Calculated properties

PBEsol run on adsorbed tin cluster of 3 atoms on single-layer WS₂, most stable cluster geometry obtained, surface reaction not included (remark: the same calculation in r2SCAN+rVV10 missed its lab check) finished: binding energy per atom relative to isolated adatoms (positive = bound) = 1.34 eV, reaction energy for cluster(N) → cluster(N−1) + isolated adatom, all adsorbed = 2.06 eV
rev-vdW-DF2 run on a 6-atom Sn cluster on monolayer 1T-SnS2, lowest form found, unreacted with the surface (remark: the same calculation in r2SCAN+rVV10 missed its lab check) finished: binding energy per atom relative to isolated adatoms (positive = bound) = 0.10 eV, reaction energy for cluster(N) → cluster(N−1) + isolated adatom, all adsorbed = 0.49 eV, energy required to break up into separate 4- and 2-atom clusters on the surface = 0.66 eV, energy required to break up into separate 3- and 3-atom clusters on the surface = 0.76 eV
r2SCAN+rVV10 run on Ta_2 on clean NiSi(010) (space group Pnma, b shortest), lowest-energy configuration found, surface reaction allowed (remark: this method missed its lab check; may include a change of the surface itself; it reacts with the surface, and a lower structure may well be missing; the thin slab distorts; the surface is metastable, as it has a lower form) finished: binding energy per atom relative to isolated adatoms (positive = bound) = 0.35 eV, energy per atom relative to the bulk metal = 0.05 eV
r2SCAN+rVV10 run on 6-atom Mg cluster on the Ta(110) surface, most stable cluster geometry obtained, surface reaction not included (remark: this method missed its lab check; a larger cell may hold a lower, longer shape) finished: binding energy per atom relative to isolated adatoms (positive = bound) = -0.04 eV, reaction energy for cluster(N) → cluster(N−1) + isolated adatom, all adsorbed = -0.03 eV, energy per atom relative to the bulk metal = -0.51 eV, cluster binding energy per atom with respect to atoms in vacuum (> 0 if bound) = 2.32 eV, energy required to break up into separate 4- and 2-atom clusters on the surface = 0.03 eV, energy required to break up into separate 3- and 3-atom clusters on the surface = 0.08 eV
PBEsol run on 4-atom Pd cluster on bare β-Si₃N₄(0001), most stable cluster geometry obtained, surface reaction not included (remark: the same calculation in r2SCAN+rVV10 missed its lab check; a much lower form may have been missed; the surface is metastable, as it has a lower form) finished: binding energy per atom relative to isolated adatoms (positive = bound) = -0.18 eV, reaction energy for cluster(N) → cluster(N−1) + isolated adatom, all adsorbed = -0.44 eV, energy per atom relative to the bulk metal = 0.10 eV, cluster binding energy per atom with respect to atoms in vacuum (> 0 if bound) = 4.34 eV, energy required to break up into separate 2- and 2-atom clusters on the surface = -0.49 eV
RPBE run on a 4-atom Re cluster on Pt(111), lowest form found, unreacted with the surface (remark: the same calculation in r2SCAN+rVV10 missed its lab check) finished: binding energy per atom relative to isolated adatoms (positive = bound) = 0.94 eV, reaction energy for cluster(N) → cluster(N−1) + isolated adatom, all adsorbed = 1.54 eV, energy per atom relative to the bulk metal = 1.58 eV, cluster binding energy per atom with respect to atoms in vacuum (> 0 if bound) = 5.46 eV, energy required to break up into separate 2- and 2-atom clusters on the surface = 2.09 eV
PBEsol run on cluster of 2 Al atoms on α-cristobalite SiO₂(101) terminated by 2.4 OSi(CH3)3 and 2.4 OH groups per square nanometer, most stable cluster geometry obtained, surface reaction not included (remark: the same calculation in r2SCAN+rVV10 missed its lab check; may include a change of the surface itself; an atom lies within the surface; includes the cost of raising sunken adatoms to the surface) finished: binding energy per atom relative to isolated adatoms (positive = bound) = 0.39 eV, reaction energy for cluster(N) → cluster(N−1) + isolated adatom, all adsorbed = 0.77 eV
r2SCAN+rVV10 run on Zn_6 on clean distorted-cubic TaN(100), most stable cluster geometry obtained, surface reaction not included (remark: this method missed its lab check; a larger cell may hold a lower, longer shape; the slab's magnetism may be an artefact; a soft, vacancy-free slab, unlike the real crystal) finished: binding energy per atom relative to isolated adatoms (positive = bound) = 0.46 eV, reaction energy for cluster(N) → cluster(N−1) + isolated adatom, all adsorbed = 0.65 eV, energy per atom relative to the bulk metal = 0.42 eV, cluster binding energy per atom with respect to atoms in vacuum (> 0 if bound) = 1.27 eV, energy required to break up into separate 4- and 2-atom clusters on the surface = 1.24 eV, energy required to break up into separate 3- and 3-atom clusters on the surface = 1.02 eV
PBEsol run on a 4-atom Zn cluster on Si(100)-(2×1), with one H on each dimer atom, lowest form found, unreacted with the surface (remark: the same calculation in r2SCAN+rVV10 missed its lab check) finished: binding energy per atom relative to isolated adatoms (positive = bound) = 0.22 eV, reaction energy for cluster(N) → cluster(N−1) + isolated adatom, all adsorbed = 0.28 eV, energy per atom relative to the bulk metal = 1.00 eV, cluster binding energy per atom with respect to atoms in vacuum (> 0 if bound) = 0.58 eV, energy required to break up into separate 2- and 2-atom clusters on the surface = 0.38 eV
r2SCAN+rVV10 run on adsorbed niobium cluster of 6 atoms on single-layer MoTe₂, most stable cluster geometry obtained, surface reaction not included (remark: this method missed its lab check; rests on an intact structure that is metastable against reacting with the surface) finished: binding energy per atom relative to isolated adatoms (positive = bound) = 2.21 eV, reaction energy for cluster(N) → cluster(N−1) + isolated adatom, all adsorbed = 2.94 eV, energy required to break up into separate 4- and 2-atom clusters on the surface = 4.72 eV
RPBE run on a 6-atom Cu cluster on TiN(111), with a full layer of F in the places of the next N, lowest form found, unreacted with the surface (remark: the same calculation in r2SCAN+rVV10 missed its lab check; the intact adatom is only metastable; an idealized termination) finished: binding energy per atom relative to isolated adatoms (positive = bound) = 1.70 eV
r2SCAN+rVV10 run on Au_3 on clean RuO₂(110), most stable cluster geometry obtained, surface reaction not included (remark: this method missed its lab check; the slab's magnetism may be an artefact) finished: binding energy per atom relative to isolated adatoms (positive = bound) = 0.90 eV, reaction energy for cluster(N) → cluster(N−1) + isolated adatom, all adsorbed = 0.99 eV, energy per atom relative to the bulk metal = 1.04 eV, cluster binding energy per atom with respect to atoms in vacuum (> 0 if bound) = 2.78 eV
rev-vdW-DF2 run on Zn_3 adsorbed on pristine rutile TiO₂(110), most stable cluster geometry obtained, surface reaction not included (remark: the same calculation in r2SCAN+rVV10 missed its lab check; depends on the slab's thickness; the flat form isn't level) finished: binding energy per atom relative to isolated adatoms (positive = bound) = 0.41 eV, reaction energy for cluster(N) → cluster(N−1) + isolated adatom, all adsorbed = 0.86 eV, energy per atom relative to the bulk metal = 0.40 eV, cluster binding energy per atom with respect to atoms in vacuum (> 0 if bound) = 0.70 eV